[PET-MAD-S 1.6 (machine-learned potential)] Ga2Te5 in I4/m, no. 87, Hf atom occupying a Ga lattice site (Hf_Ga), site fraction 1/8: substitution energy = -0.4 eV
[SevenNet-0 (machine-learned potential)] ThZrTiO6 in Cm, no. 8: enthalpy of formation = -3.4 eV atom⁻¹
[DFT-LDA] MoNiB2 in P21/m, (010) surface, 12.1 Å film: N(E) within ~0.2 eV of EF = 0.390 states/eV per atom
[MACE-MPA-0 (machine-learned potential)] Hf2TiAl3 in P6_3/mmc, no. 194: bulk modulus K = 132 GPa
[DFT (PBEsol)] PtNiAl2, (110)-cut slab, approximately 8 Å thick, with Fe on the outermost Al sites: N(E) within ~0.2 eV of EF = 0.998 states/eV per atom, spin polarisation near the Fermi level = -60.60 %, maximum local spin moment = 3.162 μB
[PET-OMat-S (machine-learned potential)] CoPt2Cu in I4/mmm, no. 139, (100) face, 3.8 Å thick: surface energy per unit area = 1.9 J/m²
[PET-OMat-S (machine-learned potential)] Rh2Cd5 in Pbam, no. 55, neutral Rh monovacancy (V_Rh), supercell of 28 atoms, under rhodium-rich conditions: E_f = 0.8 eV
[PET-OMAD-S (machine-learned potential)] GaB4P4Sb in I-4, no. 82: V/N = 14 A^3/atom
[optB88-vdW] Zr4NiGa in I422, no. 97: N(E) within ~0.2 eV of EF = 1.134 states/eV per atom
[vdW-DF2] TaW4MoN6 in P3m1, no. 156: N(E) within ~0.4 eV of EF = 0.669 states/eV per atom
[DFT (PBEsol)] RbHgBiBr6 in P312, no. 149, (11-20) face, 3.7 Å thick: ionization potential (IP) = 6.5 eV
[DFT-LDA] CuSnBiSe3 in P2_1/m, no. 11, neutral Sn monovacancy (V_Sn), cell size N_atoms = 24 (remark: doubtful: the moment doesn't fit the electron count, so bands are partly filled on this k-mesh): calculated electronic gap between occupied and empty levels = 0.000 eV
[SCAN+rVV10] ordered HfS0.25Se0.75Te in Pm, no. 6: N(E) within ~0.4 eV of EF = 0.140 states/eV per atom
[HSE06 hybrid DFT] Sc5ZrP6 in C2/m, no. 12, (010) face, 16.7 Å thick: vacuum work function = 3.8 eV
[GAM] TiMnRhGe, (110) film, about 13 Å thick (remark: doubtful): net magnetization = 0.2 μB/atom
[MACE-MPA-0 (machine-learned potential)] CsZnI3 in C2/m, no. 12: bulk modulus K = 5 GPa
[DFT (PBEsol)] RhNi3 in Pm-3m, no. 221: V/N = 11 A^3/atom
[AM05] SrPb3Ti4O12 in Amm2, no. 38, Al atom occupying a Pb lattice site (Al_Pb) (site 1 of 3), site fraction 1/6 (remark: doubtful: the moment doesn't fit the electron count, so bands are partly filled on this k-mesh): cell spin magnetic moment = 0.777 μB, maximum local spin moment = 0.186 μB
[DFT (PBEsol)] zircon GdVO4, Si atom occupying a vanadium lattice site (Si_V), site fraction 1/6: cell spin magnetic moment = 41 μB, maximum local spin moment = 6.871 μB
[HSE06 hybrid DFT] CaMgCu in Pbcm, (100) surface, 17.1 Å film: calculated bandgap energy = 0.0 eV
[r2SCAN meta-GGA] L12 Pt3Ag in Pm-3m, no. 221, Ca atom occupying an Ag lattice site (Ca_Ag), site fraction 1/8: N(E) within ~0.4 eV of EF = 0.798 states/eV per atom
[r2SCAN meta-GGA] Ca3N2 in C2/m, no. 12, C atom occupying a N lattice site (C_N) (site 2 of 3), site fraction 1/12 (remark: doubtful: two programs disagree under PBEsol): maximum local spin moment = 0.655 μB
[DFT (PBEsol)] Ca3Ag2Zn7 in R-3m, no. 166 (remark: without LO-TO splitting): highest optical phonon frequency at Γ = 215 cm^-1
[r2SCAN meta-GGA] ScPdIn2 in Cmcm, no. 63, (001) face, 14.5 Å thick: surface energy per unit area = 1.3 J/m²
[DFT (PBEsol)] MgLaPdSi2 in I-4m2: V/N = 19 A^3/atom
[HSE06 hybrid DFT] Ti3Cu2Al4 in C2/m, (001) surface, 13.5 Å film: N(E) within ~0.2 eV of EF = 0.348 states/eV per atom
[DFT (PBEsol)] ordered Sn0.75Si0.25O2 in P3m1, no. 156: enthalpy of formation = -1.6 eV atom⁻¹
[OFR2] ScHfSn in P4/nmm: N(E) within ~0.2 eV of EF = 0.610 states/eV per atom
[optPBE-vdW] AgHgSI in P2_12_12_1, no. 19: calculated widest gap in the density of states around EF = 1.409 eV, calculated electronic gap between occupied and empty levels = 1.409 eV
[WC] NiCu3Ag3Zn in Amm2, no. 38: calculated bandgap energy = 0.0 eV
[DFT (PBEsol)] AuGa in Pnma, (100) surface, 12.1 Å film (remark: doubtful): N(E) within ~0.2 eV of EF = 0.323 states/eV per atom
[r2SCAN meta-GGA] Ti5Sn3O in P6_3/mcm, no. 193, neutral Sn-on-Ti antisite (Sn_Ti) (8-fold site), cell size N_atoms = 36: mean radial displacement of the defect's first coordination shell (positive outward) = 0.074 Å, maximum host-atom displacement Δr_max = 0.111 Å